| Crystal | Method | Remark | log10 of the site-normalized forward rate constant in s⁻¹ at unit coverages, 200 °C | log10 of the site-normalized forward rate constant in s⁻¹ at unit coverages, 300 °C | log10 of the site-normalized forward rate constant in s⁻¹ at unit coverages, 400 °C |
|---|---|---|---|---|---|
| elementary step *Al(CH3)3 + *RuF5 → *Al(CH3)3F + *RuF4 on the Ru(0001) surface | harmonic transition-state theory on r²SCAN+rVV10//rev-vdW-DF2 | the same calculation in rev-vdW-DF2 missed its lab check on barriers; a lower path, on which other bonds change too, may exist; the barrier may be far too high, as the top wasn't joined to the reactant; no saddle, as the path falls straight to the products; further bonds break past the saddle | 6.3 | 7.4 | 8.2 |